Formula & Space group & Method & Cell volume per atom [Å³/atom] \\
\hline
TlAlPAs & R3m & PET-OMat-S (machine-learned potential) & 25.8 \\